Task: estimate the ωB97M-V//r²SCAN+rVV10 with a CCSD(T) cluster correction result for the etch step (*O)SiF3 + Cl2(g) → *OCl + SiClF3(g) (Cl2 breaking the last Si-O back bond; once the site has reacted with 1 HF) on α-quartz SiO2(0001) with 9.7 F per nm² (1.44 nm² cell) (remark: not checked against measurements).
Answer: adsorption energy of the reactant in the initial state, negative when bound -0.23 eV, reaction energy ΔE = E(separated products) − E(separated reactants) 1.58 eV, final-state energy before desorption, relative to the separated reactants 1.36 eV and E_des(product) 0.22 eV

Q: What does r²SCAN+rVV10 give for the reaction O-H* + ZnEt2 → O-ZnEt* + C2H6 (first ligand exchange) on hydroxylated α-Al₂O₃(0001) (5.1 terminal OH nm⁻², 5.1 bridging OH nm⁻²) (computational cell spanning 1.37 nm^2) (remark: not checked against measurements)?
A: The pre-reaction adsorption energy (negative = energetically favorable) is -0.77 eV, the reaction energy after byproduct desorption, relative to the separated reactants is -1.87 eV, the overall reaction energy at the most favourable site found (isolated reactants → isolated products) is -2.08 eV, the reaction energy ΔE from non-interacting reactants to adsorbed products, desorption not included is -2.20 eV and the ΔE_des (gaseous product) is 0.32 eV.

Q: What does rev-vdW-DF2//r²SCAN+rVV10 give for the reaction GeH3CH3(g) → GeH2CH3* + H* (dissociative adsorption) at neighbouring atoms of two dimers in one row (bare Ge and bare Ge) on clean Ge(001) 2×1 (2.56 nm² simulation cell) (remark: not checked against measurements)?
A: The ΔE_ads before reaction (negative if bound) is -0.45 eV and the ΔE_rxn from the separated reactants to the product is -1.20 eV.

Task: estimate the HSE06-D3(BJ)//r²SCAN+rVV10 result for the ligand transfer F* + SiI(CH3)3 → I* + SiF(CH3)3, which hands I to a top Li atom (originally bonded to 5 F) on LiF(100) slab (in-plane supercell area: 1.18 nm2) (remark: not checked against measurements).
Answer: adsorption energy of the reactant in the initial state, negative when bound -0.65 eV, final-state energy before desorption, relative to the separated reactants -0.28 eV and energy change of reaction at infinite separation of reactants and products, using the lowest-energy form of the surface found -0.26 eV

Q: What does HSE06-D3(BJ)//r²SCAN+rVV10 give for the reaction SnCl4(g) → SnCl3* + Cl* (dissociative adsorption; SnCl3 goes to the Si rest atom and Cl to the Si adatom) at an adatom and the nearest rest atom (bare Si and bare Si) on clean Si(111)-2×2 with adatoms (1.54 nm² cell) (remark: not checked against measurements)?
A: The pre-reaction adsorption energy (negative = energetically favorable) is -1.76 eV and the ΔE_rxn (separated reactants → product) is -3.46 eV.

Task: estimate the HSE06-D3(BJ)//r²SCAN+rVV10 result for the reaction O-SiH2(NEt2)* + H2O → O-SiH2(OH)* + HNEt2 (co-reactant's ligand exchange; following O-H* + SiH2(NEt2)2 → O-SiH2(NEt2)* + HNEt2; the grafted Si is bonded to one O of the surface) on hydroxylated HfO₂ (monoclinic) (1̄11), 2.3 terminal + 2.3 bridging OH/nm^2 (1.31 nm² simulation cell) (remark: not checked against measurements).
Answer: ΔE_ads before reaction (negative if bound) -1.36 eV, net reaction energy including product desorption, from separated reactants to separated products -0.33 eV and reaction energy from separated reactants to separated products, best site found -0.62 eV

Task: estimate the ωB97M-V//r²SCAN+rVV10 result for the reaction O-H* + SiH(NMe2)3 → O-SiH(NMe2)2* + HNMe2 (first ligand exchange) on hydroxylated monoclinic ZrO₂(1̄11) with 2.3 singly coordinated (terminal) OH, 2.3 bridging OH and 2.3 H₂O per nm² (1.33 nm² simulation cell) (remark: not checked against measurements).
Answer: ΔE_ads before reaction (negative if bound) -0.93 eV, net reaction energy including product desorption, from separated reactants to separated products -1.16 eV, reaction energy from separated reactants to separated products, best site found -1.50 eV, product-complex energy relative to the separated reactants (products adsorbed, not yet desorbed) -1.72 eV and energy required to desorb the gaseous product 0.55 eV

Task: estimate the HSE06-D3(BJ)//r²SCAN+rVV10 result for the reaction OH* + AcOH → OAc* + H2O (surface group's replacement) on bixbyite In₂O₃(111) with a bridging hydroxyl coverage of 3.4 OH/nm² (1.78 nm² simulation cell) (remark: not checked against measurements; a more strongly bound state lies off this path).
Answer: ΔE_ads before reaction (negative if bound) -0.75 eV

Task: estimate the r²SCAN+rVV10 result for the etch step (*N)2(*NH)SiF + HCl(g) → (*N)(*NH)SiClF + *NH (HCl breaking the Si-N back bond (to *N)) on β-Si₃N₄(0001) slab capped with 6.0 OH/nm² and 6.0 NH/nm² (lateral cell size: 1.50 nm²) (remark: not checked against measurements; the surface is metastable, as it has a lower form).
Answer: energy of adsorption before reaction (negative = favourable) -0.38 eV